DFT results

| crystal | space group | case | functional | temperature coefficient of the phonon-limited resistivity at 300 K (r2SCAN, with any spin-orbit correction) [% per K] |
|---|---|---|---|---|
| Li3BiTe | P4/nmm | spin-orbit: if heavy | Ziman's formula (on r²SCAN's electron-phonon coupling, with PBEsol's spin-orbit correction) | 0.345 |
| Th2ScH6 | Immm, orthorhombic | spin-orbit: if heavy | Ziman's formula (on r²SCAN's electron-phonon coupling, with PBEsol's spin-orbit correction) | 0.414 |